Calculated properties

At the G0W0@r2SCAN (with r2SCAN's spin-orbit coupling added) level, Ba2AcZr3AsO8 (space group P4mm) shows a theoretical least direct gap by G0W0 with spin-orbit coupling of 1.93 eV and a theoretical excess of the least direct gap over the band gap by G0W0 with spin-orbit coupling of 0.00 eV.

According to G0W0@r2SCAN (with r2SCAN's spin-orbit coupling added), MoTeF<sub>10</sub> (space group P2<sub>1</sub>, #4) has a theoretical least direct gap by G0W0 with spin-orbit coupling of 5.85 eV and a theoretical excess of the least direct gap over the band gap by G0W0 with spin-orbit coupling of 0.02 eV.

At the G0W0@r2SCAN (with r2SCAN's spin-orbit coupling added) level, VBaO<sub>3</sub>Br (space group Pnma, #62) shows a theoretical least direct gap by G0W0 with spin-orbit coupling of 4.85 eV and a theoretical excess of the least direct gap over the band gap by G0W0 with spin-orbit coupling of 0.00 eV.

At the G0W0@r2SCAN (with r2SCAN's spin-orbit coupling added) level, Hg<sub>3</sub>Bi<sub>2</sub>OF<sub>10</sub> (space group P1, #1) shows a theoretical least direct gap by G0W0 with spin-orbit coupling of 4.93 eV and a theoretical excess of the least direct gap over the band gap by G0W0 with spin-orbit coupling of 0.05 eV.

At the G0W0@r2SCAN (with r2SCAN's spin-orbit coupling added) level, InGaO3 (space group Pna21) shows a theoretical least direct gap by G0W0 with spin-orbit coupling of 3.80 eV and a theoretical excess of the least direct gap over the band gap by G0W0 with spin-orbit coupling of 0.00 eV.

At the G0W0@r2SCAN (with r2SCAN's spin-orbit coupling added) level, ZnAl2SnAs4 (space group I-4) shows a theoretical least direct gap by G0W0 with spin-orbit coupling of 1.62 eV and a theoretical excess of the least direct gap over the band gap by G0W0 with spin-orbit coupling of 0.00 eV.

According to G0W0@r2SCAN (with r2SCAN's spin-orbit coupling added), MgTlLi<sub>2</sub>SbSe<sub>4</sub> (space group Cm, #8) has a theoretical least direct gap by G0W0 with spin-orbit coupling of 1.22 eV and a theoretical excess of the least direct gap over the band gap by G0W0 with spin-orbit coupling of 0.00 eV.

At the G0W0@r2SCAN (with r2SCAN's spin-orbit coupling added) level, indium orthoborate (space group C2, #5) shows a theoretical least direct gap by G0W0 with spin-orbit coupling of 5.43 eV and a theoretical excess of the least direct gap over the band gap by G0W0 with spin-orbit coupling of 0.07 eV.